Q: What does HSEsol give for Ta incorporated on the Zr sublattice in TiZr2HfSi8 (Amm2) (sublattice concentration 1/8)?
A: The average DOS within approximately ±0.4 eV of the Fermi level is 0.227 states/eV per atom.

Q: What does DFT (r2SCAN) give for Ge substituting for N in Cu3N (Pm-3m) (1 in 8)?
A: The calculated occupied-unoccupied gap is 0.000 eV.